Calculated properties

When the H interstitial complexed with N substituting for P in gallium phosphide (charge 0, spin 1/2, about C3v symmetry, nucleus: P with 4 Ga at 2.33 to 2.36 Å, 2.33 Å from the atom with the most spin, mean of 3 alike) is calculated with HSE (remark: the isotropic part lacks core polarization), the isotropic ³¹P hyperfine coupling a is 58.0 MHz and the axial ³¹P hyperfine coupling b (A∥ = a + 2b) is 12.3 MHz.